{"compound": "HeLu2Hf2O7", "space_group": "Fd-3m", "method": "DD-r2SCANH with spin-orbit coupling", "bandgap difference (lowest direct − fundamental, DD-r2SCANH) [eV]": 0.00}